DFT results

crystal, symmetry, functional, remark, formation energy [eV/atom]
monoclinic BaScAuS3, "P21/m, monoclinic", MACE-MPA-0 (machine-learned potential), -, -1.48
PtCu2Al, F-43m, MACE-MPA-0 (machine-learned potential), -, -0.47
orthorhombic MgHg2S3, "Cmc21, orthorhombic", DFT (PBEsol), -, -0.58
monoclinic HfTi3P5, "Cm, monoclinic", PET-MAD-S 1.6 (machine-learned potential), -, -1.11
orthorhombic CdZn3SeS2Te, "Imm2, orthorhombic", HSE06 hybrid DFT, -, -0.75
tetragonal HfTi5Ni4Zn2, "I4/mmm, tetragonal", DFT (PBEsol), -, -0.31
Sc2V3O8, C2/m, HSE06 hybrid DFT, doubtful: it includes the strain energy of another functional's geometry, -3.11
trigonal In4Sn4BiSb3, "P3m1, trigonal", r2SCAN meta-GGA, -, 0.01
rhombohedral Sc6BiO12, "R-3, rhombohedral", MACE-MPA-0 (machine-learned potential), -, -3.07
rhombohedral RaSnF6, "R-3, rhombohedral", HSE06 hybrid DFT, doubtful: it includes the strain energy of another functional's geometry, -3.19
monoclinic ZnHgSe2, "Cm, monoclinic", vdW-DF2, -, -0.35
monoclinic Ti4Mo3, "C2/m, monoclinic", r2SCAN meta-GGA, -, -0.11
Rh2Ga5, C2/c, HSE06 hybrid DFT, doubtful: it includes the strain energy of another functional's geometry, -0.63
monoclinic InGa3AsSb3, "Cm, monoclinic", DFT (PBEsol), -, 0.01
HfTa3Pt4Si4, Pm, PET-OMAD-S (machine-learned potential), -, -0.87
rhombohedral Sr2CaNi9, "R3m, rhombohedral", r2SCAN meta-GGA, -, -0.01